HSE run on Pu₄Bi₃Sb [#221] (remark: doubtful: it includes the strain energy of another functional's geometry) finished: enthalpy of mixing ΔH_mix from the Fm3̄m end members PuBi and PuSb = -16.09 meV atom⁻¹